Calculated properties

Cu2AgPS4 (I-42m) by PBEsol (remark: doubtful) -> static dielectric constant 12
Zn3BeS4 (P-43m), uniaxial strain ε = -0.8% along [001] by r²SCAN -> static dielectric constant 8
Al2GaScN4 (Pmm2) by r²SCAN -> static dielectric constant 10
SnHf5Se12 (F222) by r²SCAN (remark: doubtful) -> static dielectric constant 45
AlSc2F9 (P-3m1), biaxially strained by -2.4% in the (0001) plane, cell otherwise fixed by r²SCAN -> static dielectric constant 8
Al3B4N7 (R3m) by PBEsol -> static dielectric constant 10
PdKNaC2 (P3m1) by LDA (remark: doubtful) -> static dielectric constant 12
CoPSe (P213) by PBEsol+U -> static dielectric constant 24
Y2SiMoO8 (I-4) by r²SCAN -> static dielectric constant 16
Bi3O4I (P4/mmm) by LDA -> static dielectric constant 34
Ti2CaSrO6 (Pmc21) by r²SCAN -> static dielectric constant 218; vs experimental value: Sr0.5Ca0.5TiO3 (alloy): static permittivity 236 (ceramic, at 1.2 GHz)
LiICl2 (P63/mmc) by r²SCAN (remark: doubtful) -> static dielectric constant 14
beta-Ga2Se3 (Cc), +0.8% biaxial strain in the (001) plane by PBEsol (remark: doubtful) -> static dielectric constant 12
Sr2AsCl (R-3m), (0001) biaxial strain, ε = +1% by r²SCAN -> static dielectric constant 13
K4H2ClBr (P2/m), under 6 GPa pressure by PBEsol -> static dielectric constant 5
ZnBa2Te2F2 (P-4m2), shear strain of +2.25% between the [001] and [100] directions by PBEsol -> static dielectric constant 13
Ba2AlAsO6 (Fm-3m) by PBEsol (remark: doubtful) -> static dielectric constant 25
CaCl2 (Fm-3m) by PBEsol -> static dielectric constant 10; vs experimental value: CaCl2 (deformed rutile, Pnnm): static permittivity 10.5
Mg4ZnS4Te (I-4) by r²SCAN -> static dielectric constant 7
NbKSe3 (R-3) by r²SCAN -> static dielectric constant 14
SrCaC4N4S4 (C2) by PBEsol -> static dielectric constant 8
Ga2MgSiN4 (I-42m), under 9 GPa pressure by r2SCAN+D3(BJ) -> static dielectric constant 8
Na3LiSr2O4 (Cm) by r²SCAN -> static dielectric constant 12
AcCsSe2 (P63/mmc) by PBEsol -> static dielectric constant 12
TaLa2NaO6 (P21/c), uniaxial strain ε = +1% along [100] by r²SCAN -> static dielectric constant 27
Ga2Se2Te (I41md), +0.5% uniaxial strain along [001] by r²SCAN -> static dielectric constant 9